First-principles data

formula & space group & case & theory & remark & result \\
\hline
BaTe3 & C2/m & - & LDA & - & minimum optical phonon frequency ω$_{min}$ at the Γ point (imaginary modes negative) 37.56 cm-1 \\
O$_2$Sc$_2$Se & P-3m1, no. 164 & - & GGA-PBEsol & - & electron effective mass 0.74 m_e \\
ordered Sn$_{0.5}$Ge$_{0.25}$Si$_{0.25}$ & P3m1, no. 156 & - & r²SCAN & - & cell volume per atom 28.0 Å³ per atom \\
molybdenum monoarsenide & P-6m2, no. 187 & -1% axial strain in the [0001] direction & rMS-RPBEl & - & bulk resistivity × MFP, basal plane 13.86 10⁻¹⁶ Ω m²; ρλ along the c-axis 10.63 10⁻¹⁶ Ω m²; E$_{strain}$ 1.475 meV per atom; tension-positive uniaxial stress -3.042 GPa \\
MoZn2Al & P4/mmm & +4.5% shear strain between [100] and [001] & GGA-PBEsol & - & density of electronic states g(E) within roughly 0.2 eV on either side of the Fermi level 0.651 states/eV per atom; mean carrier speed at the Fermi energy 3.337 10⁵ m/s; E$_{strain}$ 9.461 meV per atom; τ 4.751 GPa \\
intermetallic Rh$_3$Ir & Pm-3m, no. 221 & +3% axial strain in the [001] direction & r²SCAN & - & minimum optical phonon frequency ω$_{min}$ at the Γ point (imaginary modes negative) 140.0 cm-1 \\
intermetallic Pd$_5$Mg & P-62m, no. 189 & - & HSE06 & - & computed band gap 0.00 eV \\
tantalum molybdenum nitride (TaMoN$_2$) & P321, no. 150 & - & GGA-PBEsol & doubtful & electron-phonon resistivity at 300 K 134.4 micro-ohm cm \\
Sr2LuBiO6 & C2/m & - & r²SCAN+D3(BJ)-ATM & - & relative permittivity ε$_r$ (electronic contribution, averaged over directions) 4.362; orientationally averaged refractive index in the long-wavelength limit 2.088 \\
molybdenum vanadium tantalum carbide (MoV$_2$TaC$_4$) & R3m, no. 160 & - & PET-OMat-S (machine-learned potential) & - & minimum optical phonon frequency ω$_{min}$ at the Γ point (imaginary modes negative) 75.75 cm-1 \\
cesium sodium silver fluoride (Cs$_2$Na$_3$AgF$_6$) & C2, no. 5 & - & TASK & - & computed minimum vertical band gap 4.857 eV \\
Al8PAs5Sb2 & R3m & - & mBEEF & - & computed band gap 1.01 eV \\